Computed values

Q: What does DFT-PBE give for CdO<sub>6</sub>Si<sub>2</sub>Zn (space group R3)?
A: The volume per atom is 10.7 Å^3/atom.

Q: What does GW (G₀W₀@PBE) give for ordered Zr<sub>0.5</sub>Hf<sub>0.5</sub>O<sub>2</sub> (space group P-4m2) (under biaxial strain of +1% in the (001) plane)?
A: The calculated band gap is 5.64 eV.

Q: What does hybrid DFT (HSE06) give for O<sub>6</sub>PbSrTi<sub>2</sub> (space group Amm2)?
A: The calculated direct gap E<sub>g</sub>,dir is 3.804 eV.

Q: What does DFT-PBE give for GaNi<sub>6</sub>Sn (space group P-6m2) (under biaxial strain of +2.4% in the (0001) plane)?
A: The perpendicular strain ε<sub>⊥</sub> along the (0001) normal is -1.809 %.

Q: What does PET-OMat-S+D3(BJ) (machine-learned potential) give for ordered In<sub>0.75</sub>Ga<sub>0.25</sub>Se (space group P3m1) (under biaxial strain of -2% in the (0001) plane)?
A: The frequency of the lowest Γ-point optical mode (negative values denote imaginary frequencies) is 17.15 cm⁻¹.

Q: What does DFT-PBEsol give for tantalum nitride (space group P-6m2) (lattice fixed to that of WN)?
A: The C<sub>33</sub> is 958.9 GPa and the C<sub>44</sub> is 301.9 GPa.

Q: What does DFT-PBE give for GeHfSiTi (space group Pmm2) (at a pressure of 6 GPa)?
A: The unit-cell edge length a is 3.760 Å, the b is 7.508 Å, the c lattice constant is 4.574 Å, the D<sub>calc</sub> is 8.414 g/cc, the mean nearest-neighbour (NN) spacing is 2.624 Å and the shortest Hf–X distance (X in the first shell) is 2.724 Å.

Task: estimate the DFT-PBEsol result for Ba<sub>3</sub>Mn<sub>2</sub>Se<sub>8</sub> (space group R-3m).
Answer: DOS within ~0.4 eV of E<sub>F</sub> 0.443 states/eV per atom, spin polarization P close to the Fermi level 81.24 % and largest local magnetic moment (spin contribution) 1.943 μB